DFT results

When antipolar orthorhombic (Pbca) HfO2 (clamped to the polar phase's (011) plane at +2% biaxial strain, in its own lowest orientation) is calculated with r2SCAN+rVV10, the mean net Bader charge of Hf is 2.73 e and the mean net Bader charge of O is -1.37 e.